Fe2Ge, (110)-oriented film, about 11 Å thick, with cobalt in place of the outermost iron / HSE06 / magnetization M 1.57 μB/atom
CoNi2Pt (110) in P4mm, #99, 7.4 Å thick film / HSEsol / magnetization M 1.06 μB/atom
InMoO4 in P2_1/c, #14 / HSEsol / magnetization M 0.17 μB/atom
CoO6PtSr2 (100) in I4/m, #87, 10.5 Å thick film / PBEsol / magnetization M 0.30 μB/atom
H2KNiO5P (100) in Pmn2_1, #31, 11.0 Å thick film / HISS / magnetization M 0.20 μB/atom
Co2Ir2Ru, (0001)-oriented film, thickness ≈ 10 Å, indices referred to the ordered cell, Ag substituted for the outermost Ir / BEEF-vdW / magnetization M 0.58 μB/atom
Ni4Pt3 in R3m, #160 / WC / magnetization M 0.51 μB/atom
Co5MnTi4 (110) in P4/mmm, #123, 4.2 Å thick film / r2SCAN (remark: doubtful) / magnetization M 0.52 μB/atom
PtPu (001) in Cmcm, #63, 17.0 Å thick film / PBEsol / magnetization M 2.71 μB/atom
CoIr2 (001) in I4/mmm, #139, 10.9 Å thick film / r2SCAN / magnetization M 1.01 μB/atom
BrCoSe in Pmmn, #59 / LDA / magnetization M 0.00 μB/atom
Al2CrFeMg2O8 in Imm2, #44 / PBEsol (remark: not the ground state) / magnetization M 0.54 μB/atom
B6C3La2Pu in R-3m, #166 / LDA (remark: not the ground state) / magnetization M 0.39 μB/atom
BrCoTe in Pmmn, #59 / MVS / magnetization M 0.06 μB/atom
Hf3Mn4Ta (110) in P4/mmm, #123, 8.7 Å thick film / PBEsol / magnetization M 0.59 μB/atom
Na2Li2IrO4 in C2/m, (001) surface, 18.0 Å film / r2SCAN+rVV10 / magnetization M 0.11 μB/atom
CFe2Si2Tb2 in C2/m, #12 / r2SCAN / magnetization M 1.76 μB/atom
Al2B2Mn3 in Cmmm, #65 / r2SCAN / magnetization M 1.16 μB/atom
NiO2Pt, (11-20)-oriented film, approximately 7 Å thick, indexed in the unit cell of the ordered structure / r2SCAN (remark: not the ground state) / magnetization M 0.24 μB/atom
AlCa2CrF10 in P-1, #2 / PBEsol+U / magnetization M 0.21 μB/atom
CuF4Na2 (010) in P2_1/c, #14, 9.2 Å thick film / r2SCAN / magnetization M 0.14 μB/atom
Ni5Pd7 (100) in C2/m, #12, 5.4 Å thick film / PBEsol / magnetization M 0.51 μB/atom
Co3CuPt4 (110) in P4/mmm, #123, 5.7 Å thick film / optB88-vdW / magnetization M 0.95 μB/atom
AlCCr2 (11-20) in R-3m, #166, 5.6 Å thick film / PBEsol / magnetization M 0.76 μB/atom
GdSe2Tl (11-20) in R-3m, #166, 8.3 Å thick film / r2SCAN / magnetization M 1.75 μB/atom
Ir2MnNi6 (001) in P-1, #2, 21.6 Å thick film / vdW-DF-C09 (remark: not the ground state) / magnetization M 0.50 μB/atom
Se2V in P-6m2, #187 / rVV10 / magnetization M 0.31 μB/atom
Cu4MnSe4 in I-42m, #121 / r2SCAN / magnetization M 0.36 μB/atom
Mn3Au4 in I4/mmm, (110) surface, 11.7 Å film / PBEsol (remark: not the ground state) / magnetization M 1.67 μB/atom
Ni2Ge3O8 in C2/m, (100) surface, 9.4 Å film / r2SCAN / magnetization M 0.31 μB/atom
Al8Cr (001) in I4/mmm, #139, 7.8 Å thick film / r2SCAN+rVV10 / magnetization M 0.39 μB/atom
Co6Ga5Hf (010) in Cmmm, #65, 18.3 Å thick film / PBEsol / magnetization M 0.00 μB/atom